{"formula": "initially clean buckled-dimer Si(100)-p(2×2) with 13.5 F atoms added per nm²", "case": "one impact of a neutral 25 eV Ar atom, incident along the normal, on a line that passes 1.99 Å from F 0.9 Å above the top and 1.23 Å from F 0.2 Å below the top, slab at 0 K, depths below the host's highest atom, negative above it", "xc": "r²SCAN molecular dynamics", "remark": "one trajectory, not a mean", "gain in potential energy (at 1.2 fs) [eV]": -0.02, "gain in potential energy (at 7.1 fs) [eV]": 0.03, "gain in potential energy (at 13 fs) [eV]": 0.41, "gain in potential energy (at 19 fs) [eV]": 1.90, "gain in potential energy (at 25.4 fs) [eV]": 5.23, "gain in potential energy (at 28.2 fs) [eV]": 5.83}
{"formula": "fluorinated (-111) surface of monoclinic HfO2 with 18.3 fluorine atoms per square nanometer", "case": "one impact of a neutral 5 eV Cl atom, incident along the normal, on a line that passes 1.14 Å from F 1.0 Å above the top and 1.30 Å from Hf 0.5 Å below the top, slab at 0 K, depths below the host's highest atom, negative above it", "xc": "r²SCAN molecular dynamics", "remark": "the total energy wasn't well conserved; one trajectory, not a mean", "gain in potential energy (at 93.8 fs) [eV]": 2.73, "gain in potential energy (at 129.8 fs) [eV]": 2.74, "gain in potential energy (at 171.8 fs) [eV]": 2.61, "gain in potential energy (at 213.8 fs) [eV]": 2.00, "gain in potential energy (at 255.8 fs) [eV]": 1.94, "gain in potential energy (at 294.8 fs) [eV]": 2.12}